Calculated properties

nonpolar o-phase (Pbcn) HfO₂ (100) film with 2 layers of metal ions and vacuum on both sides, bare slab, Miller indices for a 4.9 × 5.7 × 5.2 Å cell by r2SCAN+rVV10 (remark: not checked against measurements; the film left that phase as it relaxed, and what it became depends on the search) => effective coordination number (ECN) in cation layer 1 from the surface, top and bottom averaged 5.0
a free-standing (001) film of 7 cation layers cut from tetragonal (P42/nmc) ZrO2, indexed on a 3.6 × 3.6 × 5.2 Å cell, bare by r2SCAN+rVV10 (remark: not checked against measurements) => effective coordination number (ECN) in cation layer 1 from the surface, top and bottom averaged 4.6, effective coordination number (ECN) in cation layer 2 from the surface, top and bottom averaged 5.8, effective coordination number (ECN) in cation layer 3 from the surface, top and bottom averaged 6.3, effective coordination number (ECN) in cation layer 4 from the surface, top and bottom averaged 6.4
unsupported 8-cation-layer Hf₀.₅Zr₀.₅O₂ (100) slab cleaved from the tetragonal P42/nmc phase, indexing cell: 3.6 × 3.6 × 5.2 Å, cation order: alternating Hf/Zr planes, biaxial strain: +3%, adsorbates: none by r2SCAN+rVV10 (remark: not checked against measurements; it may have no barrier to the lower form; only metastable) => effective coordination number (ECN) in cation layer 1 from the surface, top and bottom averaged 4.8, effective coordination number (ECN) in cation layer 2 from the surface, top and bottom averaged 6.0, effective coordination number (ECN) in cation layer 3 from the surface, top and bottom averaged 6.85, effective coordination number (ECN) in cation layer 4 from the surface, top and bottom averaged 6.4